- orthorhombic Cr2In3ScO12 [Amm2]: LAK (remark: doubtful: it includes the strain energy of another functional's geometry) mixing enthalpy with respect to I-42m In2CrO6 and I-42m Sc2CrO6 7.290 meV atom⁻¹